First-principles data

| Formula | Space group | Method | Result |
|---|---|---|---|
| NiKO2 | #122 | r2SCAN+U | volume 14.8 A^3/atom |
| WScCN | #186 | r2SCAN | crystal density 9.94 g/cm3; signed distance to the hull of all other phases (positive above) 147 meV/atom; cohesive energy 7.13 eV/atom; density of states at the Fermi energy 0.00 per eV per atom |
| Mg2C3 | C2/m | a fit to the RPA's screening (on r2SCAN's bands) | inverse screening length μ 1.32 Å⁻¹ |
| Ta5Se2(001) slab | #139 | r2SCAN+D4 | E_vac − EF 3.84 eV |
| SnHgAg2Te4 | #31 | r2SCAN+rVV10 | shear modulus of elasticity 12 GPa; elastic modulus 34 GPa |
| ordered SnSe0.5S0.5(11-20) slab | #160 | r2SCAN+rVV10 | surface energy σ 0.45 J/m^2 |
| Zn2Ru4Si3(001) slab | #139 | r2SCAN | surface energy σ 1.00 J/m^2 |
| Os2W12Nb2Ta2Hf(11-20) slab | #166 | r2SCAN | surface energy σ 3.26 J/m^2 |